DFT results

| crystal | symmetry | functional | remark | alloy formation enthalpy from the P4/nmm parent compounds YScSb and LaScSb [meV atom⁻¹] |
|---|---|---|---|---|
| La3YSc4Sb4 | I4mm, tetragonal | LDA | doubtful: it includes the strain energy of another functional's geometry | 14.81 |